Relaxed structures from a DFT study of these cases:
- an O vacancy with added N near the interface of amorphous Al2O3 on amorphous InGa3Zn2O8
- an O vacancy near the interface of amorphous Al2O3 on amorphous InGa3Zn2O8

They can include metastable forms and reference structures, such as a clean host or a free molecule. Learned potentials proposed many of the starting structures, and made any amorphous part.

A periodic cell (Al52Ga30In10NO157Zn20, charge +5), relaxed in r2SCAN:
270
Lattice="11 0 0 0 11 0 0 0 25.3497" pbc="T T T"
O 7.939 9.506 0.032
O 5.293 8.162 0.099
N 5.057 9.432 0.187
Ga 8.394 3.878 0.32
O 0.274 9.99 0.281
Zn 3.788 0.888 0.403
In 2.457 3.887 0.412
Zn 7.494 0.378 0.572
O 3.969 9.73 0.653
Ga 9.562 9.147 0.898
Ga 5.412 4.803 1.036
O 3.713 5.513 0.984
Ga 3.212 7.304 1.01
O 8.989 5.464 1.124
O 5.744 2.971 1.199
In 10.974 6.239 1.244
O 1.494 7.982 1.3
O 3.07 2.248 1.567
O 8.995 2.808 1.708
Zn 10.909 2.893 1.823
O 0.353 0.993 1.862
Zn 1.318 9.945 2.005
O 6.197 0.211 2.053
O 8.937 10.556 2.095
O 0.901 4.493 2.228
O 9.815 7.805 2.27
O 4.092 7.932 2.563
Ga 5.955 1.895 2.669
Zn 8.295 6.351 2.742
O 5.8 5.387 2.756
O 7.109 7.874 2.875
Ga 10.14 0.382 3.244
O 2.729 10.862 3.188
Ga 2.764 1.796 3.3
In 7.269 9.886 3.348
Zn 8.614 3.526 3.421
Ga 5.559 7.125 3.435
Ga 3.909 9.488 3.577
O 0.228 9.832 3.669
O 4.541 2.286 3.88
O 0.926 6.729 3.906
Ga 10.63 8.033 3.926
O 7.169 2.29 3.971
Zn 4.657 4.425 4.012
Ga 1.273 4.774 4.007
O 9.856 1.862 4.339
O 8.53 5.182 4.287
O 1.746 2.756 4.427
O 5.483 9.713 4.431
O 3.011 5.167 4.716
O 8.595 10.589 4.869
Zn 1.602 10.133 5.037
O 3.035 8.844 5.116
O 5.194 7.105 5.23
Ga 8.169 1.39 5.298
Zn 2.357 7.021 5.296
O 9.804 7.88 5.52
Ga 5.386 2.271 5.615
O 5.781 4.108 5.626
O 0.423 4.599 5.675
Zn 10.518 2.895 5.946
Ga 4.935 8.799 6.107
O 6.565 1.009 6.214
In 7.685 4.914 6.221
In 2.32 3.753 6.479
Zn 4.721 5.734 6.504
Zn 10.616 6.26 6.475
O 8.605 2.781 6.555
In 8.896 9.386 6.632
O 0.597 10.31 6.606
O 3.897 2.324 6.715
O 1.341 7.132 7.022
O 4.519 10.412 7.023
O 6.827 8.98 7.052
O 0.846 2.438 7.41
O 9.149 5.598 7.444
O 3.334 5.123 7.638
Zn 1.47 0.596 7.695
O 6.244 5.813 7.714
Ga 0.814 8.751 7.669
Ga 6.302 10.725 7.661
O 4.215 7.967 7.833
O 8.503 0.017 8.105
O 10.064 8.694 8.296
Ga 4.322 1.885 8.447
In 7.947 2.195 8.548
Ga 3.789 9.739 8.649
Zn 2.85 6.666 8.722
O 6.023 1.25 8.776
In 6.118 7.708 8.846
O 3.044 0.67 8.88
O 1.976 9.366 8.902
Ga 0.341 2.687 9.221
Ga 5.56 4.741 9.156
Zn 8.828 5.083 9.272
O 7.188 3.96 9.382
O 9.624 3.152 9.512
O 5.566 9.765 9.479
O 0.159 0.788 9.595
O 4.402 3.312 9.6
O 1.576 3.919 9.795
Ga 9.51 7.865 9.844
Ga 9.474 10.912 9.765
O 7.789 7.258 9.938
O 4.846 6.24 9.993
O 10.132 6.214 10.265
Zn 1.798 10.979 10.332
Zn 6.221 0.282 10.621
O 8.151 1.006 10.555
O 2.112 6.91 10.569
Ga 3.027 3.33 10.824
O 9.797 9.439 10.883
In 0.76 5.381 11.166
O 2.992 9.813 11.26
O 2.365 1.732 11.481
In 9.078 2.616 11.655
Zn 7.806 6.327 11.749
Ga 4.395 6.358 11.793
Ga 2.175 8.303 11.833
O 10.955 3.524 11.987
O 3.486 4.664 12.031
O 5.235 1.077 12.065
O 8.238 4.511 12.181
O 6.038 6.954 12.382
Zn 3.59 0.199 12.5
O 10.227 1.104 12.796
Ga 1.008 1.571 12.784
Ga 9.835 9.11 12.752
O 8.463 7.88 12.911
O 0.607 8.321 12.927
O 3.432 7.48 12.958
O 0.655 5.618 13.277
Ga 6.142 1.901 13.401
O 1.886 0.06 13.477
Ga 6.711 8.292 13.508
O 7.991 2.141 13.628
O 5.97 3.719 13.656
Al 0.03 4.053 13.71
Zn 4.092 4.147 13.754
Al 7.797 4.127 13.847
O 6.552 10.087 13.758
O 1.239 2.825 14.081
Al 0.714 7.056 14.223
O 9.684 10.059 14.329
Ga 9.399 0.978 14.567
O 9.517 4.044 14.631
O 7.489 5.649 14.808
Al 3.716 7.528 14.786
O 4.2 5.743 14.993
O 5.512 1.408 15.117
O 5.768 7.669 15.078
O 3.312 9.321 15.082
Al 1.945 10.492 15.119
O 10.315 7.296 15.233
O 2.075 6.82 15.28
Al 6.466 10.89 15.296
O 3.297 3.439 15.472
Al 5.868 5.849 15.628
Al 8.778 6.519 15.733
Al 1.455 2.512 15.84
Al 2.555 5.131 15.832
Al 9.941 9.011 15.752
O 8.056 0.394 15.942
O 10.507 1.905 15.946
O 2.299 0.95 16.043
Al 4.821 2.756 16.148
O 0.858 4.291 16.102
O 8.308 8.26 16.115
O 0.617 9.691 16.079
Al 9.815 3.584 16.409
O 5.835 4.194 16.488
O 5.741 9.869 16.517
Al 6.599 8.271 16.715
Al 4.065 9.418 16.688
O 9.007 5.228 16.972
O 4.12 7.709 17.023
O 8.104 2.907 17.057
O 6.712 6.451 17.206
Al 7.333 4.486 17.403
Al 8.033 1.222 17.518
O 2.7 5.29 17.581
O 4.43 2.006 17.66
O 2.983 10.235 17.718
O 1.626 2.559 17.795
Al 1.168 9.666 17.815
Al 2.792 1.072 17.899
Al 2.909 6.969 18.04
Al 1.189 4.373 18.127
O 10.379 3.514 18.214
O 1.544 8.016 18.289
O 10.38 9.143 18.387
O 6.621 0.629 18.49
Al 10.981 1.833 18.515
O 0.211 5.824 18.482
O 6.902 8.618 18.453
O 0.988 0.266 18.619
O 9.397 0.802 18.578
Al 9.587 5.168 18.923
Al 7.364 6.942 18.964
Al 10.911 7.479 19.024
O 7.541 4.96 19.128
Al 5.268 1.676 19.224
O 9.115 6.964 19.175
Al 6.499 10.071 19.408
Al 9.507 10.236 19.457
O 3.604 1.028 19.676
O 3.541 6.686 19.674
O 4.95 9.378 20.021
O 6.209 2.973 20.091
O 1.804 4.307 20.053
O 0.48 1.952 20.249
O 6.13 6.688 20.31
O 7.992 9.909 20.369
Al 0.995 0.251 20.477
Al 6.311 4.807 20.541
Al 4.697 7.718 20.524
O 9.964 4.859 20.642
O 2.206 9.904 20.583
Al 3.058 5.338 20.675
Al 3.864 10.62 20.705
O 0.595 7.352 20.775
O 5.889 0.549 20.93
O 10.482 10.389 20.9
Al 1.341 3.046 21.24
O 4.546 4.58 21.266
Al 6.949 2.001 21.433
Al 1.778 8.477 21.525
Al 0.317 5.718 21.58
O 8.562 2.669 21.875
O 3.533 8.035 21.886
Al 9.057 4.41 22.101
O 7.308 4.972 22.084
Al 7.886 9.959 22.114
O 2.782 2.545 22.239
O 2.237 5.84 22.206
O 1.091 0.547 22.27
O 0.428 3.95 22.424
O 3.924 10.996 22.471
Al 4.265 3.434 22.621
O 7.608 0.612 22.711
Al 10.739 10.368 22.709
O 5.793 2.503 22.77
O 9.991 6.028 22.814
Al 5.643 0.256 22.926
O 9.259 9.151 22.854
O 6.353 9.492 22.954
Al 2.555 0.926 23.05
O 0.933 8.993 23.061
Al 3.411 6.825 23.184
Al 8.794 1.832 23.485
Al 6.621 5.747 23.516
O 4.99 6.232 23.479
Al 9.391 7.486 23.528
O 10.132 0.694 23.949
O 7.653 7.148 23.911
O 9.344 3.721 23.997
Al 0.092 4.04 24.119
O 4.161 3.459 24.416
Al 6.816 8.612 24.41
O 5.361 0.847 24.638
O 2.691 7.649 24.553
O 2.169 0.623 24.72
Al 5.864 2.588 24.689
Al 1.069 8.481 24.805
O 7.656 2.083 24.89
O 6.68 4.62 24.95
O 0.992 5.269 24.985
O 10.366 7.742 24.99
O 0.61 2.702 25.182
Al 0.463 0.855 25.298

A periodic cell (Al52Ga30In10NO157Zn20, charge +5), relaxed in r2SCAN:
270
Lattice="11 0 0 0 11 0 0 0 25.3497" pbc="T T T"
O 7.943 9.482 0.042
O 5.396 8.177 0.054
Ga 8.379 3.915 0.241
O 0.396 9.966 0.311
In 2.47 3.639 0.425
Zn 7.393 0.33 0.562
Zn 3.77 0.502 0.613
Ga 3.163 7.007 0.737
O 9.081 5.616 0.775
Ga 9.666 9.261 0.817
Ga 5.474 4.745 1.074
O 3.722 5.309 1.09
O 5.713 2.916 1.154
In 0.084 6.176 1.243
O 1.562 7.762 1.209
N 5.45 8.426 1.311
O 3.072 2.107 1.67
O 0.232 1.084 1.812
Zn 8.264 6.855 1.818
O 3.351 10.062 1.843
O 8.78 3.2 1.87
O 4.556 7.833 1.926
Zn 1.501 9.688 1.985
O 6.218 0.289 2.14
O 8.96 10.537 2.088
O 9.948 7.883 2.159
Zn 10.639 2.862 2.294
O 0.757 4.448 2.331
Ga 5.964 1.987 2.702
O 6.058 5.26 2.777
O 7.324 7.879 3.009
Ga 10.229 0.293 3.237
Zn 8.041 4.115 3.361
In 7.298 9.935 3.37
Ga 2.793 2.006 3.461
O 0.387 9.807 3.611
Ga 3.944 10.021 3.563
O 4.595 2.58 3.874
O 0.9 6.758 3.852
Ga 10.615 8.069 3.897
O 7.189 2.471 3.973
Zn 4.635 4.65 4.027
Ga 1.253 4.856 4.076
Ga 6.692 6.597 4.123
O 2.882 0.383 4.239
O 10.024 1.876 4.233
O 5.524 9.78 4.413
O 1.748 3.008 4.53
O 8.111 5.53 4.62
O 3.019 5.315 4.824
O 8.68 10.694 4.826
O 3.098 8.834 4.875
Zn 1.667 10.246 5.144
Ga 8.28 1.532 5.161
Zn 2.285 7.139 5.244
O 5.326 7.122 5.165
O 9.836 7.969 5.514
Ga 5.41 2.446 5.606
O 5.779 4.261 5.691
O 0.404 4.718 5.764
Zn 10.627 2.925 5.878
Ga 4.786 8.791 5.93
O 6.616 1.14 6.096
O 8.725 2.796 6.508
Zn 4.682 5.908 6.502
Zn 10.569 6.348 6.528
In 2.354 3.848 6.566
In 7.652 4.824 6.649
In 9.039 9.532 6.662
O 0.563 10.268 6.657
O 3.954 2.41 6.753
O 4.465 10.4 6.909
O 1.395 7.132 7.021
O 6.964 9.131 7.082
Ga 6.225 10.798 7.346
O 0.874 2.481 7.434
O 9.219 5.668 7.625
Zn 1.421 0.617 7.72
O 6.204 6.035 7.718
O 4.192 7.979 7.684
Ga 0.845 8.721 7.721
O 3.521 5.092 7.797
O 8.822 0.128 8.097
O 10.1 8.605 8.309
Ga 4.366 1.878 8.46
In 7.997 2.091 8.49
Ga 3.794 9.746 8.58
O 6.052 1.118 8.686
O 3.064 0.665 8.833
O 7.09 3.957 8.79
Zn 2.905 6.725 8.774
In 6.138 7.823 8.827
O 2.014 9.358 8.922
Ga 5.365 4.801 8.966
Ga 0.327 2.719 9.241
Zn 8.834 5.026 9.389
O 9.581 3.14 9.545
O 5.41 9.681 9.561
O 0.227 0.837 9.66
O 4.478 3.256 9.672
O 1.586 3.935 9.805
Ga 9.557 10.927 9.823
Ga 9.496 7.845 9.856
O 4.801 6.288 9.977
O 7.758 7.328 9.98
Zn 1.875 -0.001 10.341
O 8.143 0.965 10.548
O 10.018 6.206 10.478
O 2.014 6.939 10.541
Zn 6.208 0.191 10.56
Ga 3.045 3.324 10.829
O 9.843 9.425 10.898
In 0.754 5.381 11.19
O 2.974 9.802 11.309
O 2.404 1.729 11.498
In 9.093 2.544 11.683
Zn 7.871 6.322 11.748
Ga 4.448 6.342 11.793
Ga 2.17 8.284 11.84
O 5.267 1.016 12.037
O 10.946 3.511 11.987
O 3.492 4.67 12.023
O 8.162 4.432 12.106
O 6.083 6.892 12.41
Zn 3.629 0.156 12.527
O 10.254 1.051 12.788
Ga 1.035 1.528 12.78
Ga 9.862 9.084 12.763
O 3.452 7.453 12.937
O 8.494 7.852 12.941
O 0.622 8.294 12.96
O 0.683 5.586 13.303
Ga 6.156 1.843 13.38
O 1.911 0.04 13.49
Ga 6.735 8.257 13.512
O 8.004 2.094 13.621
O 5.97 3.66 13.658
Al 0.046 4.021 13.715
Zn 4.1 4.115 13.732
Al 7.787 4.093 13.812
O 6.563 10.049 13.758
O 1.248 2.787 14.07
Al 0.724 7.029 14.246
O 9.702 10.028 14.345
Ga 9.413 0.936 14.567
O 9.512 4.011 14.599
O 7.496 5.614 14.785
Al 3.733 7.499 14.761
O 4.209 5.71 14.972
O 5.518 1.364 15.101
O 5.771 7.636 15.075
O 3.33 9.286 15.081
Al 1.962 10.458 15.122
O 2.097 6.801 15.287
O 10.328 7.262 15.26
Al 6.477 10.852 15.294
O 3.305 3.405 15.452
Al 5.876 5.813 15.609
Al 8.778 6.491 15.722
Al 1.469 2.478 15.826
Al 2.565 5.096 15.807
Al 9.952 8.98 15.771
O 8.066 0.36 15.935
O 10.514 1.875 15.931
O 2.316 0.92 16.041
Al 4.833 2.723 16.123
O 0.859 4.258 16.073
O 8.307 8.23 16.108
O 0.637 9.656 16.08
Al 9.818 3.554 16.386
O 5.842 4.162 16.471
O 5.751 9.837 16.517
Al 6.598 8.232 16.711
Al 4.078 9.383 16.689
O 8.111 2.877 17.039
O 9.016 5.194 16.955
O 4.147 7.679 17.038
O 6.727 6.408 17.191
Al 7.338 4.457 17.385
Al 8.045 1.195 17.502
O 4.447 1.986 17.646
O 2.704 5.248 17.555
O 2.996 10.209 17.713
O 1.634 2.527 17.776
Al 1.189 9.639 17.813
Al 2.811 1.048 17.888
Al 2.915 6.924 18.015
Al 1.199 4.335 18.112
O 10.387 3.484 18.194
O 1.561 7.985 18.291
O 6.898 8.573 18.449
O 10.389 9.11 18.36
O 6.635 0.603 18.467
Al 10.99 1.804 18.498
O 0.226 5.788 18.475
O 0.995 0.24 18.613
O 9.409 0.775 18.559
Al 9.596 5.13 18.904
Al 7.372 6.901 18.952
Al 10.917 7.445 19.003
O 7.545 4.916 19.117
O 9.124 6.927 19.147
Al 5.29 1.647 19.206
Al 6.504 10.047 19.391
Al 9.529 10.212 19.434
O 3.575 6.604 19.632
O 3.63 1.007 19.663
O 1.827 4.242 20.015
O 4.943 9.349 19.97
O 6.232 2.92 20.119
O 0.472 1.931 20.236
O 6.147 6.645 20.309
O 8.014 9.872 20.328
Al 4.708 7.682 20.449
Al 0.998 0.24 20.474
Al 6.337 4.76 20.547
O 9.954 4.834 20.629
Al 3.086 5.261 20.634
O 2.208 9.899 20.561
Al 3.874 10.591 20.686
O 0.583 7.335 20.757
O 5.928 0.471 20.899
O 10.489 10.372 20.889
Al 1.342 3.015 21.231
O 4.57 4.514 21.274
Al 6.977 1.921 21.437
Al 1.775 8.466 21.479
Al 0.315 5.696 21.555
O 3.538 8.011 21.799
O 8.568 2.629 21.897
Al 9.082 4.366 22.107
O 7.312 4.92 22.108
O 2.245 5.801 22.138
Al 7.898 9.934 22.066
O 2.778 2.513 22.225
O 1.092 0.542 22.272
O 0.426 3.947 22.396
O 3.925 10.977 22.449
Al 4.283 3.344 22.61
O 7.643 0.564 22.71
Al 10.743 10.362 22.704
O 5.755 2.299 22.79
O 10.003 5.999 22.809
O 9.257 9.131 22.829
Al 5.636 0.212 22.919
O 6.35 9.468 22.898
O 0.95 8.993 23.018
Al 2.561 0.9 23.07
Al 3.43 6.788 23.064
Al 8.815 1.786 23.511
Al 6.618 5.746 23.513
O 4.974 6.19 23.471
Al 9.405 7.468 23.506
O 7.652 7.16 23.871
O 10.142 0.633 23.99
O 9.393 3.668 24
Al 0.157 4.021 24.112
Al 6.843 8.643 24.349
O 4.191 3.342 24.398
O 2.719 7.64 24.417
O 2.239 0.589 24.742
O 5.397 0.601 24.732
Al 5.783 2.389 24.728
Al 1.092 8.462 24.741
O 7.641 2.067 24.899
O 10.401 7.784 24.927
O 6.714 4.722 25
O 1.119 5.207 25
O 0.699 2.656 25.067
Al 0.526 0.87 25.345

A periodic cell (Al52Ga30In10NO157Zn20, charge +4, net moment 1 μB), relaxed in r2SCAN:
270
Lattice="11 0 0 0 11 0 0 0 25.3497" pbc="T T T"
Al 0.545 0.859 -0.002
O 7.926 9.452 0.042
Ga 8.354 3.96 0.252
O 0.38 9.962 0.316
In 2.479 3.686 0.434
Zn 7.32 0.309 0.546
Zn 3.776 0.447 0.615
O 8.928 5.686 0.816
Ga 9.65 9.283 0.821
Ga 3.241 7.165 0.872
Ga 5.48 4.857 1.09
O 3.702 5.345 1.051
N 5.796 7.503 1.065
O 5.701 2.993 1.171
In 10.972 6.188 1.218
O 1.529 7.748 1.246
O 3.069 2.091 1.644
Zn 7.957 7.059 1.622
O 0.232 1.098 1.806
O 3.357 9.921 1.773
O 8.784 3.233 1.869
O 4.792 7.561 1.944
Zn 1.481 9.648 1.999
O 9.875 7.89 2.12
O 8.924 10.577 2.082
O 6.156 0.3 2.151
Zn 10.628 2.873 2.284
O 0.72 4.47 2.322
Ga 5.936 2.022 2.686
O 6.125 5.233 2.829
Ga 10.218 0.307 3.213
O 7.471 7.968 3.212
Zn 8.003 4.163 3.337
Ga 2.784 1.998 3.433
In 7.274 9.998 3.414
Ga 3.957 9.958 3.484
O 0.333 9.796 3.598
O 4.57 2.601 3.874
O 0.819 6.758 3.889
Ga 10.508 8.056 3.862
O 7.172 2.483 3.963
Zn 4.643 4.694 4.027
O 2.864 0.333 4.126
Ga 1.224 4.861 4.058
O 10.018 1.883 4.226
Ga 6.735 6.636 4.16
O 5.487 9.809 4.437
O 1.737 2.997 4.514
O 8.117 5.522 4.676
O 2.996 5.32 4.806
O 3.079 8.807 4.84
O 8.666 10.726 4.858
Ga 8.274 1.566 5.148
Zn 1.654 10.229 5.084
Zn 2.232 7.135 5.232
O 5.326 7.123 5.184
O 9.852 7.995 5.543
Ga 5.391 2.458 5.59
O 5.757 4.264 5.72
O 0.405 4.711 5.769
Zn 10.635 2.914 5.86
Ga 4.73 8.785 5.909
O 6.604 1.162 6.093
O 8.729 2.803 6.514
In 2.358 3.855 6.536
Zn 4.684 5.914 6.513
Zn 10.557 6.347 6.507
O 0.611 10.28 6.644
O 3.934 2.39 6.748
In 7.654 4.822 6.657
In 9.034 9.551 6.666
O 4.438 10.39 6.914
O 1.394 7.127 7.043
O 6.975 9.154 7.119
Ga 6.199 10.807 7.305
O 0.883 2.478 7.429
O 9.218 5.687 7.641
Zn 1.477 0.631 7.677
O 6.209 6.036 7.735
O 4.184 7.975 7.687
Ga 0.847 8.733 7.707
O 3.518 5.086 7.797
O 8.858 0.151 8.098
O 10.108 8.641 8.322
Ga 4.367 1.879 8.457
In 7.995 2.084 8.484
Ga 3.792 9.735 8.594
O 6.047 1.101 8.68
O 3.067 0.666 8.845
O 7.092 3.95 8.803
Zn 2.878 6.725 8.753
In 6.138 7.833 8.823
O 2.012 9.347 8.932
Ga 5.366 4.803 8.969
Ga 0.333 2.708 9.23
Zn 8.843 5.014 9.388
O 9.587 3.136 9.547
O 5.384 9.663 9.598
O 0.228 0.844 9.686
O 4.48 3.254 9.672
O 1.582 3.93 9.813
Ga 9.497 7.85 9.848
Ga 9.566 10.927 9.824
O 4.801 6.286 9.982
O 7.755 7.364 9.995
Zn 1.862 10.985 10.332
O 10.005 6.211 10.488
O 2.009 6.931 10.544
Zn 6.208 0.182 10.554
O 8.143 0.96 10.551
Ga 3.047 3.326 10.829
O 9.85 9.427 10.906
In 0.744 5.376 11.189
O 2.958 9.804 11.319
O 2.414 1.731 11.506
In 9.097 2.541 11.68
Zn 7.88 6.327 11.741
Ga 4.456 6.34 11.793
Ga 2.169 8.277 11.838
O 5.274 1.014 12.039
O 10.947 3.509 11.998
O 3.501 4.667 12.028
O 8.169 4.434 12.107
O 6.09 6.887 12.418
Zn 3.625 0.167 12.517
O 10.259 1.054 12.794
Ga 1.04 1.534 12.779
Ga 9.866 9.084 12.766
O 3.459 7.453 12.935
O 8.501 7.849 12.953
O 0.626 8.293 12.966
O 0.68 5.589 13.304
Ga 6.161 1.845 13.379
O 1.915 0.048 13.498
Ga 6.742 8.256 13.514
O 8.008 2.095 13.621
O 5.976 3.662 13.658
Al 0.054 4.021 13.725
Zn 4.105 4.114 13.739
Al 7.794 4.096 13.812
O 6.576 10.05 13.76
O 1.262 2.79 14.073
Al 0.726 7.029 14.25
O 9.711 10.028 14.349
Ga 9.422 0.938 14.569
O 9.517 4.01 14.603
O 7.503 5.617 14.786
Al 3.738 7.5 14.759
O 4.216 5.712 14.977
O 5.528 1.367 15.104
O 5.776 7.639 15.076
O 3.335 9.286 15.083
Al 1.971 10.464 15.128
O 2.103 6.801 15.284
O 10.334 7.265 15.27
Al 6.487 10.855 15.295
O 3.316 3.409 15.463
Al 5.883 5.819 15.612
Al 8.78 6.497 15.729
Al 1.483 2.484 15.831
Al 2.574 5.102 15.817
Al 9.96 8.984 15.779
O 8.077 0.363 15.935
O 10.524 1.878 15.93
O 2.329 0.925 16.047
Al 4.843 2.722 16.134
O 0.871 4.264 16.07
O 8.313 8.238 16.112
O 0.645 9.664 16.085
Al 9.825 3.554 16.39
O 5.851 4.165 16.472
O 5.756 9.838 16.512
Al 6.604 8.238 16.719
Al 4.085 9.382 16.69
O 8.119 2.877 17.041
O 9.021 5.194 16.954
O 4.155 7.679 17.042
O 6.735 6.416 17.188
Al 7.347 4.456 17.387
Al 8.054 1.193 17.506
O 2.711 5.258 17.565
O 4.462 1.986 17.657
O 3.005 10.209 17.712
O 1.645 2.534 17.78
Al 1.198 9.644 17.818
Al 2.824 1.05 17.9
Al 2.927 6.933 18.033
Al 1.204 4.343 18.125
O 10.397 3.487 18.192
O 1.567 7.99 18.288
O 10.396 9.118 18.361
O 6.645 0.592 18.453
Al 0.003 1.808 18.506
O 0.225 5.799 18.462
O 6.901 8.581 18.456
O 1.01 0.244 18.619
O 9.423 0.779 18.561
Al 9.599 5.141 18.903
Al 7.373 6.908 18.961
Al 10.925 7.452 19.008
O 7.551 4.928 19.11
O 9.127 6.937 19.146
Al 5.31 1.636 19.223
Al 6.51 10.053 19.41
Al 9.541 10.218 19.445
O 3.636 1.003 19.665
O 3.57 6.624 19.655
O 1.814 4.259 20.019
O 4.954 9.344 20.002
O 6.269 2.92 20.1
O 0.483 1.931 20.24
O 6.147 6.645 20.309
O 8.025 9.883 20.337
Al 1.017 0.241 20.486
Al 6.336 4.754 20.537
Al 4.709 7.681 20.499
O 9.965 4.834 20.616
Al 3.082 5.268 20.645
O 2.225 9.896 20.573
Al 3.889 10.599 20.705
O 0.594 7.341 20.756
O 5.938 0.493 20.868
O 10.508 10.373 20.893
Al 1.337 3.025 21.238
O 4.563 4.478 21.215
Al 6.989 1.939 21.444
Al 1.784 8.468 21.503
Al 0.318 5.702 21.561
O 3.536 8.006 21.844
O 8.588 2.63 21.908
Al 9.095 4.37 22.104
O 7.322 4.909 22.082
Al 7.904 9.95 22.078
O 2.773 2.526 22.217
O 2.235 5.798 22.151
O 1.108 0.542 22.279
O 0.401 3.943 22.395
O 3.945 0.01 22.457
Al 4.281 3.366 22.608
O 7.635 0.582 22.715
Al 10.757 10.364 22.718
O 5.76 2.321 22.782
O 9.987 6.01 22.781
O 9.265 9.146 22.829
O 6.352 9.494 22.884
Al 5.649 0.245 22.951
O 0.956 8.987 23.034
Al 2.571 0.92 23.086
Al 3.413 6.778 23.119
O 4.948 6.085 23.368
Al 8.812 1.798 23.538
Al 6.61 5.733 23.482
Al 9.398 7.473 23.493
O 7.645 7.154 23.813
O 10.145 0.638 23.99
O 9.387 3.676 24.021
Al 0.152 3.988 24.119
Al 6.811 8.623 24.326
O 4.159 3.322 24.385
O 2.719 7.619 24.479
O 2.247 0.541 24.743
O 5.41 0.646 24.749
Al 5.785 2.462 24.748
Al 1.096 8.435 24.765
O 7.636 2.07 24.917
O 6.67 4.667 24.941
O 10.395 7.774 24.913
O 0.747 2.632 25.04
O 1.037 5.203 25.01
O 5.409 8.163 25.299
